First-principles data

Experimentally, Cl2Mg (R-3m) has a band gap of 9.2 eV.
Task: estimate the PBE0@PBE result for beta-Cl₂Mg.
Answer: computed direct band gap 7.684 eV